Calculated properties

* CuAl2-type iron hemiboride, B-site Al, substitution level 1/8: r²SCAN lattice constant a 5.190 Å, lattice constant c 4.280 Å, mean distance from the doped site to its 10 nearest neighbours 2.309 Å, change in volume per atom 5.043 %
* Ti$_3$Cu$_4$Si$_2$ (titanium copper silicide) (P-62m, No. 189), (10-10) facet, t$_{film}$ = 15.7 Å: HISS work function 3.56 eV
* Mg2CdZnTe4 (Amm2), Al substituting for Cd, 1 in 4: r2SCAN+D4 (remark: doubtful) substitution energy 1.22 eV
* Rb$_2$MgHF$_3$ (Immm, No. 71), (100) facet, t$_{film}$ = 10.1 Å: r²SCAN ionization energy 4.79 eV
* Na$_2$B$_2$Se$_7$ (P-1, No. 2), Na-site Sr, substitution level 1/8: PBEsol substitution energy -1.25 eV
* Rb$_2$K$_2$BeAs$_2$ (rubidium potassium beryllium arsenide), film with its surfaces parallel to the (11-20) planes, about 8 Å thick, orientation given in the ordered crystal's axes, with zinc in place of the outermost beryllium: HSE06 ionization energy 3.07 eV
* Sr$_2$CdO$_3$ (strontium cadmium oxide) (P-3m1, No. 164): PBEsol formation energy -2.22 eV/atom
* thortveitite-type Ca2As2O7 (C2/m), S substituting for O (site 1 of 3), 1 in 21: SevenNet-l3i5 (machine-learned potential) (remark: doubtful: the cell's symmetry or starting geometry may have kept it from a lower structure) substitution energy 2.78 eV